1. Si(110) with a monolayer of H (one on each outermost Si atom), etch step (*Si)(*SiH)2SiF + H2O(g) → (*Si)(*SiH)SiF(OH) + *SiH2 (H2O breaking the Si-Si chain bond), 1.25 nm² cell: rev-vdW-DF2//r2SCAN+rVV10 (remark: r2SCAN+rVV10 missed its lab check on barriers) intrinsic activation barrier (referenced to the adsorbed reactants) 1.80 eV, E_TS (relative to separated reactants) 1.59 eV, activation energy of the reverse reaction 1.52 eV